Computed values

DFT-PBEsol predicts that Ti<sub>i</sub> in c-BN (charge-neutral) (remark: from a small supercell, whose images affect the defect strongly) has a distance from Ti to B (the 3 nearest B) of 1.89 Å, a stretching force constant between Ti and B (the 3 nearest B) of 19.9 eV/Å², a distance from Ti to B (the 4th nearest B) of 1.89 Å, a stretching force constant between Ti and B (the 4th nearest B) of 26.4 eV/Å², a distance from Ti to N (the 3 nearest N) of 1.91 Å and a stretching force constant between Ti and N (the 3 nearest N) of 17.0 eV/Å².